Computed values

* InPbSe (R-3m): r2SCAN+rVV10 calculated bandgap energy 0.00 eV
* GeO6Si2 (C2): DFT-PBEsol enthalpy of formation -2.48 eV per atom